Simulation summary

At the DFT-LDA level, a (101)-oriented film of Sr2Sb2Te (about 12 Å thick (on the ordered crystal's own axes)) shows a density of states within about 0.2 eV of the Fermi energy of 0.121 states/eV per atom.

According to HSE06 hybrid DFT, the (11-20) surface of Mg2ScPd2 [P-3m1] (9.0 Å film) has a density of states within about 0.2 eV of the Fermi energy of 0.456 states/eV per atom.